Calculated properties

With r2SCAN, we obtain for neutral Zr on the Hf site in HfZrCGe (P-6m2, no. 187) (simulation box of 32 atoms) a density of states within about 0.4 eV of the Fermi level of 0.357 states/eV per atom.
Calculations on a Hf-on-Ti substitution (site 2 of 2) in intermetallic Ti3CrPt12 (P4/mmm, no. 123) (1-in-6 replacement) with PBEsol yield a density of states within about 0.4 eV of the Fermi level of 0.619 states/eV per atom, a spin polarisation near the Fermi level of 37.79 %, a net spin moment of the cell of 6.549 μB and a largest spin moment on one atom of 3.129 μB.
Calculations on neutral Ti on the Zr site in intermetallic ZrTiZn4 (F-43m, no. 216) (simulation box of 24 atoms) with r2SCAN yield a density of states within about 0.4 eV of the Fermi level of 0.418 states/eV per atom, a spin polarisation near the Fermi level of 2.62 %, a net spin moment of the cell of 10.32 μB and a largest spin moment on one atom of 1.413 μB.
Calculations on a neutral H interstitial defect in intermetallic Au5Al (P-62m, no. 189) (simulation box of 36 atoms) with BEEF-vdW yield a density of states within about 0.4 eV of the Fermi level of 0.296 states/eV per atom.
With optB88-vdW, we obtain for CaCo2BP (I4mm, no. 107) a density of states within about 0.4 eV of the Fermi level of 0.451 states/eV per atom.
Calculations on intermetallic SrMg9Y2 (C2/m, no. 12) with optB88-vdW yield a density of states within about 0.4 eV of the Fermi level of 0.768 states/eV per atom.
With r2SCAN+rVV10, we obtain for B2 CoFe (Pm-3m) a density of states within about 0.4 eV of the Fermi level of 0.418 states/eV per atom, a spin polarisation near the Fermi level of -36.53 % and a largest spin moment on one atom of 3.078 μB. As measured, it has an ordered moment of 2.8 μB (for Fe, ordered alloy, approximate, neutron diffraction and magnetization).
With HISS, we obtain for Fe substituting for Al (next to 4 Al and 8 Ni) in Ni5Al3 (Cmmm) (1 in 12) a density of states within about 0.4 eV of the Fermi level of 0.264 states/eV per atom, a spin polarisation near the Fermi level of 8.51 %, a net spin moment of the cell of 4.593 μB and a largest spin moment on one atom of 3.391 μB.
Calculations on InAu2Bi (Pm) with r2SCAN yield a density of states within about 0.4 eV of the Fermi level of 0.373 states/eV per atom.
With PBEsol, we obtain for a Ga-on-Zn substitution (site 1 of 2) in intermetallic HfAu5Zn4 (P4/mmm, no. 123) (1-in-16 replacement) a density of states within about 0.4 eV of the Fermi level of 0.379 states/eV per atom.
Calculations on GaSn7Si6Ge10 (P1, no. 1) (well-separated dopants) with LDA (remark: doubtful) yield a density of states within about 0.4 eV of the Fermi level of 0.123 states/eV per atom.
Calculations on V substituting for Ti (11-fold site) in Ti2Si3 (Fmmm) (1 in 12) with r2SCAN yield a density of states within about 0.4 eV of the Fermi level of 0.377 states/eV per atom.
With MGGAC, we obtain for an As-on-S substitution (site 2 of 4) in NbW3S4Te4 (Pm, no. 6) (1-in-8 replacement) a density of states within about 0.4 eV of the Fermi level of 0.387 states/eV per atom.
Calculations on La8Ga6AlTl (Fmm2) with vdW-DF-cx yield a density of states within about 0.4 eV of the Fermi level of 1.121 states/eV per atom.
Calculations on a Mg-on-Ag substitution (site 4 of 5) in intermetallic Ag5CuAl4 (Pm, no. 6) (1-in-20 replacement) with optPBE-vdW yield a density of states within about 0.4 eV of the Fermi level of 0.263 states/eV per atom.
With MS-PBEl, we obtain for a C-on-N substitution (next to 2 Mg, 3 Nb and 1 Sc) in MgScNb2N4 (magnesium scandium niobium nitride) (P2/m, no. 10) (1-in-16 replacement) (remark: doubtful: the cells may differ in a second way, such as a distortion that only some of them made, so their differences needn't come from the stated change) a density of states within about 0.4 eV of the Fermi level of 0.189 states/eV per atom.
Calculations on an As-on-Si substitution in Ag3SiTe4 (I-42m, no. 121) (1-in-5 replacement) with PBEsol yield a density of states within about 0.4 eV of the Fermi level of 0.471 states/eV per atom.
Calculations on Hf2WSi3C6 (P3m1, no. 156) with N12 yield a density of states within about 0.4 eV of the Fermi level of 0.210 states/eV per atom.
Calculations on intermetallic La2Pd3Zn6 (P-62m, no. 189) with PBEsol yield a density of states within about 0.4 eV of the Fermi level of 0.494 states/eV per atom, a shear modulus (Hill average) of 20.30 GPa, a Young's modulus (Hill average) of 56.43 GPa, an elastic constant C11 of 115.2 GPa, an elastic constant C12 of 71.87 GPa and an elastic constant C13 of 71.38 GPa.
With HSE06, we obtain for a neutral Y-site vacancy in intermetallic CaYZn4 (Immm, no. 71) (simulation box of 24 atoms) a density of states within about 0.4 eV of the Fermi level of 0.532 states/eV per atom.
With r2SCAN, we obtain for a neutral Au-site vacancy (site 3 of 3) in intermetallic PdAu3 (Pmm2, no. 25) (simulation box of 32 atoms) a density of states within about 0.4 eV of the Fermi level of 0.357 states/eV per atom.
Calculations on a neutral Pt-site vacancy in intermetallic YPt2Al (R-3m, no. 166) (simulation box of 32 atoms) with rev-vdW-DF2 yield a density of states within about 0.4 eV of the Fermi level of 0.482 states/eV per atom.
Calculations on intermetallic TiTaAl4 (Cmcm, no. 63) with WC yield a density of states within about 0.4 eV of the Fermi level of 0.451 states/eV per atom.
Calculations on a vanadium-on-Ti substitution in Zr2TiC3 (zirconium titanium carbide) (I4/mmm, no. 139) (1-in-5 replacement) with HSE06 yield a density of states within about 0.4 eV of the Fermi level of 0.134 states/eV per atom.